Simulation summary

With transition-state theory on r2SCAN+rVV10, we obtain for the reaction Mg(C5H5)2(g) → MgC5H5* + C5H5* (dissociative adsorption; MgC5H5 goes to the N atom and C5H5 to the Ga atom) at two top atoms that surface each other across a trough (bare Ga and bare N) on clean GaN(10-10) (1.32 nm² cell) (remark: this method missed its lab check on barriers; a higher saddle may lie on the way; a lower path may exist; crowded by its periodic images; the saddle covers only a later part of the step) a log10 of the rate constant in s⁻¹ from the start of the path at 700 °C of 10.8, a log10 of the rate constant in s⁻¹ from the start of the path at 900 °C of 11.2 and a log10 of the rate constant in s⁻¹ from the start of the path at 1100 °C of 11.4.
With rev-vdW-DF2, we obtain for Si in place of one Cu atom 1.8 Å below the Cu(100) surface a height of Si relative to the top atomic plane of the clean surface of -1.73 Å, a distance of Si from the ideal lattice position of 0.02 Å, a distance between Si and the closest Cu atom of 2.51 Å, a partial charge on Si from Bader analysis of 0.19 e and a maximum displacement of the host atoms of 0.05 Å.
With r2SCAN+rVV10//rev-vdW-DF2, we obtain for the H-transfer step from adsorbed NHN to the Mo(321) surface, NHN* → N<sub>2</sub>* + H* (remark: the same calculation in rev-vdW-DF2 missed its lab check) an E<sub>TS</sub> − E<sub>IS</sub>, with the adsorbed reactant as initial state of 0.62 eV.
With harmonic transition-state theory on rev-vdW-DF2, we obtain for the elementary step CH<sub>3</sub>CH(CH<sub>2</sub>)NCHCNCCH<sub>2</sub>* → CH<sub>3</sub>CH(CH<sub>2</sub>)NCHCNC* + CH<sub>2</sub>* on Ni-terminated δ-phase Ni<sub>2</sub>Si(100) (b < a < c setting) (remark: this method missed its lab check on barriers) a log10 of the forward rate constant in s⁻¹ at 200 °C of -1.4, a log10 of the forward rate constant in s⁻¹ at 300 °C of 1.1, a log10 of the forward rate constant in s⁻¹ at 400 °C of 2.9 and a common logarithm of the rate constant of the back reaction in s⁻¹ per site, at 300 °C and unit coverages of 4.2.